Calculated properties

disilicon dinitride oxide, (110) film, about 14 Å thick by PBEsol+D3 -> ionisation energy 6.72 eV
HfK4CS6(010) slab (space group No. 44), 17.0 Å film by HSE06@PBE -> ionisation energy 5.24 eV
ZnCd2S2Se(010) slab (space group No. 44), 18.2 Å film by SCAN -> ionisation energy 5.98 eV
CuLiBr2 (space group No. 115), sheet, 2 layers by PBE+D3(BJ) -> ionisation energy 5.46 eV
aluminum arsenide, (10-10) film, about 14 Å thick by DFT (PBE) -> ionisation energy 5.18 eV
zinc-blende tin carbide(110) slab (space group No. 216), 10.7 Å film, hydrogen-capped by DFT (PBE) -> ionisation energy 4.53 eV
2H-molybdenum ditelluride (space group No. 194), sheet, 2 layers by DFT (PBEsol) -> ionisation energy 4.88 eV; vs experiment: MoTe2 (P63/mmc): ionisation energy = 4.9 eV ((0001) face, photoemission)
ZnMgO2, (001) film, about 9 Å thick ({100} on the underlying cubic axes), with Sn for the outermost Zn by HSE06@PBE -> ionisation energy 5.77 eV